GGA-PBEsol predicts that Ca2Rh5B4 [Fmmm] (r2SCAN structure, axes a < b < c) has a ballistic conductance per unit area across the (001) plane of 0.423 ×10¹⁵ S/m², a ballistic conductance per unit area across the (100) plane of 0.418 ×10¹⁵ S/m², a ballistic conductance per unit area across the (010) plane of 0.380 ×10¹⁵ S/m², a ballistic conductance per unit area across the (110) plane of 0.416 ×10¹⁵ S/m², a ballistic conductance per unit area across the (101) plane of 0.418 ×10¹⁵ S/m² and a ballistic conductance per unit area across the (011) plane of 0.421 ×10¹⁵ S/m².
GGA-PBEsol gives Ga-doped rutile TiO₂ with 1 Ga replacing Ti and 1 interstitial H per 16 formula units (lowest arrangement found, stress-free, space group P1, the ideal rutile cell's axes a ≤ b) (remark: not checked against measurements; the rutile cell can't hold a distortion that may lower it; undoped rutile TiO2 comes out much too soft; includes local shifts around the defects) a mean Ti polar displacement along the a axis of 0.008 Å, a mean Ti polar displacement along the b axis of 0.013 Å and a mean Ti polar displacement along the c axis of 0.011 Å.
r2SCAN+rVV10 predicts that a surface O atom (bonded to H and Zn, and to Ga of the adsorbate; 0.7 Å above the adsorbate-free surface's top heavy atom; one of 2 alike) beside reacted GaMe3 (split into C2H6Ga (on O) and CH3 (on Zn)) on hydroxylated wurtzite ZnO(0001) surface with 5.6 OH per nm² in bridge sites (coverage 0.92 per nm²) (remark: the slab has an unscreened polarization field; other products may be lower) has a length of the O–H bond of 0.97 Å, a length of the O–Zn bond of 1.99 Å and a substrate–adsorbate bond distance d(O–Ga) of 1.91 Å.
GGA-PBEsol gives V_{O}-mediated C_{O} diffusion in cubic Sc₂O₃ [Ia3̄] (path: the lowest for long-range travel, charge 0) (remark: a rival form or path lies close; not checked against measurements) a ΔVm (> 0 if the migration barrier rises under compression) of 11.6 Å³, a rate of change of the diffusion barrier with equibiaxial tensile strain in the (001) plane, lowest value over orientations of -248 meV/%, a strain derivative of the migration barrier for biaxial strain in the (001) plane (tensile positive), maximum over orientations of -81 meV/%, a lowest (signed) strain coefficient of the migration energy among orientations, under uniaxial tension along [110] of -140 meV/% and a maximum strain derivative of the migration barrier over orientations, uniaxial stress along [110] (tensile strain positive) of -10 meV/%.
scalar-relativistic r2SCAN gives a free pair of neutral krypton and hafnium atoms (lowest electronic state found, head-on collision, by centre-of-mass energy) (remark: not checked against measurements; lacks spin-orbit coupling, which matters here) a minimum internuclear distance at a collision energy of 1 eV of 2.450 Å, a minimum internuclear distance at a collision energy of 3 eV of 2.125 Å, a minimum internuclear distance at a collision energy of 10 eV of 1.798 Å, a minimum internuclear distance at a collision energy of 30 eV of 1.499 Å and a minimum internuclear distance at a collision energy of 100 eV of 1.187 Å.
r²SCAN gives the tungsten–vacancy complex (W_{In}–V_{Zn}) in InGaZnO₄ [P2/m] (with its cations ordered, in its lowest form at each charge) (remark: not checked against measurements) a ΔV_rel (q = +1, EF = EV) of -3.1 Å³, a trace of the relaxation volume tensor for q = +1, EF at the CBM of 0.1 Å³, a strain derivative of the defect formation energy, dE_f/dε, for biaxial tension in the (001) plane, q = +1, EF at the VBM of 95 meV/% and a strain derivative of the defect formation energy under uniaxial tension along [100], charge state +1, Fermi level at the VBM of -14 meV/%.
RPBE on r2SCAN geometries predicts that slip by 1/2[111̄] on the (112) plane in RhAl [Pm3̄m] (remark: not checked against measurements) has a GSFE at full slip (normal relaxation only) of 1356 mJ/m².
rev-vdW-DF2 predicts that the reaction SiClF* → SiCl* + F* on Ru/Si-terminated CsCl-type RuSi(110) (remark: not checked against measurements) has a reaction energy with each species adsorbed separately of 0.70 eV.
r²SCAN predicts that silicon-site carbon in Si₂ON₂ [Cmc2₁] (remark: this charge state isn't settled) has a net atomic charge of C from Bader analysis, defect charge state +1 of 1.46 e.
r2SCAN+rVV10 gives the band of the antisymmetric deformation of CH3 bonded to N (the lower in wavenumber of 2 such; one mode per cell) at the reacting site after the step O-Hf(C5H5)(NMe2)2* → O-HfH(C5H5)(NMe2)* + MeN=CH2 (earlier: HfCp(NMe2)3 binds at O-H and loses NMe2 as HNMe2) on hydroxylated (101) face of α-cristobalite SiO₂ with 4.9 OH nm⁻² present as single silanols (1.6 nm² cell) (remark: such values missed their lab check in r2SCAN+rVV10; the product may have lower forms) a vibrational frequency in the harmonic approximation of 1428 cm^-1 and a vibrational wavenumber in the harmonic approximation with hydrogen exchanged for deuterium of 1025 cm^-1.
r2SCAN+rVV10 gives a gain peak (mostly the scissor of PH2 bonded to Si) in the infrared difference spectrum (after less before, reacting groups only, field normal to the surface, 20 cm-1 line width) of the step PH3(g) → PH2* + H* (at two neighbouring top atoms (bare Si and bare Si)) on Si(111) covered with hydrogen except at the reacting site (1.2 nm² cell) (remark: the product may have lower forms) a vibrational frequency in the harmonic approximation of 1075 cm^-1.
optB88-vdW on rev-vdW-DF2 geometries gives an ordered monolayer of the carboxylic acid C9H18O2 (R-COOH → RCOO* + ½ H2, R = octyl) on bare Ru(0001) (3.97 molecules per nm², 1 per cell) (remark: not checked against measurements) a monolayer formation energy per molecule from the uncoated substrate and the vapor (negative values favorable) of -2.25 eV.
ωB97M-V//ωB97X-D3(BJ) predicts that gaseous Si(OMe)3(OEt) (name: ethoxytrimethoxysilane) has a ΔE_relax (cation, neutral geometry → cation geometry) of -0.77 eV.
LDA on r2SCAN+rVV10 geometries predicts that a substrate-free Hf₀.₅Zr₀.₅O₂ film with a thickness of 5 cation layers, cut parallel to the (111) plane of the polar Pca21 crystal (polar axis c, Hf and Zr in alternate planes, with 1 × (NH2⁻ added on the positive face and H⁺ added on the negative face) per 45 Å² cell) (remark: not checked against measurements; sensitive to the arrangement of H) has a vacuum level offset ΔE_vac (positive polar face minus negative polar face) of 0.15 eV.
HSE06 ΔSCF on r2SCAN+rVV10 geometries gives a surface Ge atom (bonded to 3 Ge; level with the surface's top heavy atom; one of 4 alike) of clean Ge(100)-p(2×2) surface with asymmetric dimers (remark: a 3p hole stands in for the 3d one) an EB(Ge 3d5/2) (E_vac = 0, calibrated to one experimental line) of 33.35 eV and a Ge 3d5/2 CLS relative to the substrate component of -0.47 eV.
GGA-PBEsol predicts that perovskite SrZrO3 ((111) film at 0% biaxial strain, space group Pnma, pseudocubic axes a ≤ b ≤ c) (remark: the same calculation in r2SCAN+rVV10 missed its lab check; r2SCAN+rVV10 missed a lab check of how strain shifts anatase's soft mode) has a soft phonon frequency for polarization along a of 112 cm^-1, a wavenumber of the soft transverse optical phonon polarised along b of 141 cm^-1, a soft-mode frequency ωs in the c direction of 141 cm^-1, a relative contribution of the soft mode to the lattice dielectric constant along a of 0.35, a proportion of the ionic dielectric response along b arising from the soft phonon of 0.16 and a proportion of the ionic dielectric response along c arising from the soft phonon of 0.16.
optB88-vdW//rev-vdW-DF2 predicts that the reaction Rh(cod)* + O* → Rh* + cyclo[CH(O)CH2CH2CHCHCH2CH2CH]* on Rh(111) (cod: 1,5-cyclooctadiene) (remark: this method puts whole depositions too far uphill) has a reaction energy with each species adsorbed separately of 1.55 eV.
rev-vdW-DF2 predicts that the reaction NH* → H* + N* on Al/Sc-terminated Al3Sc(111) (remark: this method missed its lab check) has a reaction barrier measured from the adsorbed reactant of 1.71 eV.
rev-vdW-DF2//r2SCAN+rVV10 gives the reaction O-H* + (O)2HfCl2* → (O)3HfCl* + HCl (later ligand exchange; following O-H* + HfCl4 → O-HfCl3* + HCl and then O-H* + O-HfCl3* → (O)2HfCl2* + HCl; the grafted Hf is bonded to three O of the surface; one surface proton has also moved) on hydroxylated (001) surface of monoclinic HfO₂, bearing 7.6 bridging OH groups per square nanometre (1.06 nm² cell) (remark: r2SCAN+rVV10 missed its lab check on barriers; may be largely strain; the saddle may be that of another motion) a barrier height of 1.31 eV, a barrier for the back reaction out of an intermediate of 0.45 eV and an overall energy barrier including desorption (largest rise from any state to a later one) of 1.57 eV.
r²SCAN gives an O atom (bonded to 1 In, 1 Ga and 1 Zn at 1.84 to 2.10 Å) in amorphous In-Ga-Zn oxide (In:Ga:Zn = 4:2:3) (defect-free, quenched sample 4) (remark: such values missed their lab check; a learned potential made the glass) a ¹⁷O quadrupolar coupling constant C_Q of 4.54 MHz and an EFG asymmetry parameter η of 0.31.
transition-state theory on HSE06-D3(BJ)//r2SCAN+rVV10 gives the reaction PH3(g) → PH2* + H* (dissociative adsorption) at the two atoms of one dimer (bare Si and bare Si) on clean Si₀.₂₅Ge₀.₇₅(001)-(2×1) surface (2.51 nm² cell) (remark: r2SCAN+rVV10 missed its lab check on barriers; one random arrangement of the alloy) a log10 of the surface reaction rate constant in s⁻¹, starting from the adsorbed state, at 300 °C of 5.8, a log10 of the surface reaction rate constant in s⁻¹, starting from the adsorbed state, at 400 °C of 6.7 and a log10 of the surface reaction rate constant in s⁻¹, starting from the adsorbed state, at 500 °C of 7.5.
rev-vdW-DF2//r2SCAN+rVV10 predicts that aniline adsorbed on bare C54 TiSi₂(001) surface (1.57 nm² cell) (remark: not checked against measurements; includes a rearrangement of the surface; the slab has a lower form) has an adsorption energy for molecular (undissociated) adsorption, negative if favorable of -1.53 eV.
rev-vdW-DF2//r2SCAN+rVV10 gives the etch step *GaCl2 + *N + HF(g) + H2O(g) → *GaCl2-F + *N-H + H2O(g) (HF splitting its H-F bond over GaCl2 and N, with H2O as the proton's relay) on GaN(0001), with three Cl for every four top Ga atoms (1.05 nm² cell) (remark: not checked against measurements; other bonds change too; the polar slab has an unscreened field; the product isn't quite the equation's) an overall reaction energy, separated reactants to separated products of 0.58 eV, a reaction energy to the adsorbed products, referenced to the separated reactants, excluding desorption of -0.17 eV and an energy to desorb the gaseous product of 0.75 eV.
transition-state theory with Eckart tunneling on ωB97M-V//ωB97X-D3(BJ) predicts that the gas-phase abstraction reaction of H atoms with SiH₃N(CH₃)₂ to give SiH₂N(CH₃)₂ and H₂ has a log10 P_rxn (per collision, T = 100 °C, high-pressure limit) of -3.5, a log10 P_rxn (per collision, T = 200 °C, high-pressure limit) of -3.2, a log10 P_rxn (per collision, T = 300 °C, high-pressure limit) of -3.0 and a log10 P_rxn (per collision, T = 400 °C, high-pressure limit) of -2.8.
r2SCAN on r2SCAN+rVV10 geometries gives the reaction Si-H + NH3 → Si-NH2 + H2 of one molecule with one Si-H bond in SiN:H (amorphous, H content 20 at.%, model Si₄₄N₆₂H₂₆) (at one 1.49 Å bond picked for a low product, with the attacked Si bonded to 1 H and 3 N, and the leaving H to 1 Si) (remark: not checked against measurements; the glass is a bond-switching model) an insertion energy of the intact molecule from the gas phase to a site beside the bond in the empty glass of -0.46 eV.
PBEsol on HSE06 geometries predicts that a missing gallium atom in β-Ga₂O₃ (charge 0, spin 1/2, on the Ga site with 4 O at a mean 1.84 Å, about C1 symmetry) (remark: this charge is never the stable one) has a total spin population on the Ga atoms of 0.00 electrons and a total spin population on the O atoms of 1.00 electrons.
rev-vdW-DF2//r2SCAN+rVV10 predicts that the etch step *MoO2 + *Cl → MoO2Cl(g) (the Mo is an adatom, and takes Cl from the terrace) on (110) surface of molybdenum carrying 3.6 Cl per nm² on the terrace (1.12 nm² cell) (remark: not checked against measurements; the open-shell product is less sure) has a reaction energy to the separated products of 5.71 eV, an energy to desorb the gaseous product of 5.31 eV and a negative of the adsorption energy of the gaseous product in its most stable adsorbed form found of 5.55 eV.
transition-state theory on r2SCAN+rVV10 predicts that one Ne atom in amorphous Al2O3 (at one cell's bottleneck, in a ring of 6 Al and 6 O atoms, centred 0.68 Å from the nearest atom of the undisturbed glass, closest contact Ne to O 2.17 Å) (remark: not checked against measurements; a learned potential made the glass; bonds of the glass change; uncertain by an order of magnitude or more; a real film may be far more permeable) has a log_10 of the 25 °C dilute-gas permeability through that cell, expressed in mol s⁻¹ m⁻¹ Pa⁻¹ of -72.7, a log_10 of the 200 °C dilute-gas permeability through that cell, expressed in mol s⁻¹ m⁻¹ Pa⁻¹ of -51.0 and a log_10 of the 400 °C dilute-gas permeability through that cell, expressed in mol s⁻¹ m⁻¹ Pa⁻¹ of -40.0.
r2SCAN molecular dynamics predicts that one impact of a neutral 6.8 eV Xe atom on clean (111)-oriented platinum surface (incident at 45° from the normal, on a line that passes 0.94 Å from Pt at the top and 1.90 Å from Pt at the top, slab at 0 K) (remark: not checked against measurements; one trajectory, not a mean) has a number of unhealed bond breaks in the slab of 0.00.
ωB97X-D3(BJ) gives the product complex of the gas-phase ligand exchange InCp + AlCl3 → InCl + AlCpCl2 (singlet) a S_rel (298 K, 1 bar, separated reactants as zero) of -146.5 J/(mol K), a r(In–Cl) for the extra bond linking the two reactants of 2.88 Å, a MBO of the extra In–Cl bond between the two reactants of 0.28 and a sum of Hirshfeld atomic charges Σq over the fragment from reactant 1 of 0.30 e.
binary-encounter-Bethe (BEB) theory on Hartree-Fock orbitals with an ωB97M-V threshold gives gaseous CoMe(CO) (name: carbonyl(methyl)cobalt) (remark: not checked against measurements; Hartree-Fock's electronic state may differ from DFT's) a kiz (Maxwellian, Te = 2 eV) of 2.3e-16 m³/s, a kiz (Maxwellian, Te = 3 eV) of 1.6e-15 m³/s, a kiz (Maxwellian, Te = 5 eV) of 1e-14 m³/s and a kiz (Maxwellian, Te = 10 eV) of 5.3e-14 m³/s.
PBEsol + Landauer transport gives the symmetric tilt grain boundary (102)[010] of C11b-type WSi₂ (remark: the same calculation in r2SCAN missed its lab check on pure metals' clean boundaries; a lower structure may exist; sensitive to the cell, as the crystal has few channels) a resistance–area product (RA) of 9.03 fΩ m², a R̄ of 60.2 % and a ballistic Landauer conductance per unit area of 0.06667 ×10¹⁵ S/m².